CCSD(T)//ωB97X-D3(BJ) run on the gas-phase dissociation InMe2(NHMe) → InMe(NHMe) + CH3 (remark: not checked against measurements) finished: bond dissociation energy D_0 = 2.74 eV
LDA run on a parallel bilayer of InSe midway between AbbA BccB and AbbA CaaC stacking, sites lettered from the bottom, anions in capitals, doped by two symmetric gates, carriers at 300 K, atoms held fixed (remark: not checked against measurements) finished: electronic free energy relative to AbbA BccB stacking with 3×10¹³ electrons per cm² = 20.72 meV per unit cell
PBE0-D3(BJ)/SMD//B3LYP-D4 with no outer waters run on aqueous equilibrium [Zn(SO4)(H2O)5] + SO4²⁻ ⇌ [Zn(SO4)2(H2O)4]²⁻ + H2O, ligand, in any protonation state: sulfate (remark: the same calculation in ωB97M-V/SMD missed its lab check; the method's mean absolute error on like measurements is 8.8 log units) finished: log K for binding at 25 °C = 7.8
r²SCAN-D4//ωB97X-D3(BJ) run on gas-phase dissociative ionization e⁻ + Mg(iPr)Cl → Mg(iPr)⁺ + Cl + 2 e⁻ (remark: not checked against measurements) finished: thermodynamic threshold (T = 0 K) = 11.15 eV
rev-vdW-DF2 run on O₂ on Ru(0001) bearing a (2×2) quarter layer of O at hcp sites, not dissociated, surface concentration 0.99E14 cm-2 (remark: at best metastable, as a reacted form is lower in r2SCAN+rVV10) finished: d_min(O_ads-Ru_surf) = 1.96 Å
r²SCAN+rVV10//rev-vdW-DF2 run on the reaction Mo((CH3)3CN)2* → Mo(CH3C(CH2)(CH3)N)((CH3)3CN)* + H* on Mo(321) (remark: this method puts whole depositions too far uphill) finished: reaction energy with each species adsorbed separately = -1.12 eV
HSE06 ΔSCF run on amorphous InGaZnO₄ with an amorphous Al₂O₃ overlayer, In atom (bonded to 4 O at 2.08 to 2.16 Å and 1 F at 2.30 Å; bonded to the added F; 0.6 Å into the amorphous Al2O3 from the interface) at an O vacancy with added F (charge +1; 2.3 Å into the amorphous Al2O3 from the interface) in a stack (remark: atoms' shifts narrowly missed their lab check; one small model of the interface; the band offset between the layers probably has the wrong sign) finished: indium 3d binding energy minus its average over the interior of the amorphous InGaZnO₄ lacking the defect = 0.55 eV
r²SCAN-D4//ωB97X-D3(BJ) run on the gas-phase dissociative ionization e⁻ + n-C5H12 → nPr⁺ (rearranged) + C2H5 + 2 e⁻, parent molecule: pentane finished: thermodynamic threshold (T = 0 K) = 10.55 eV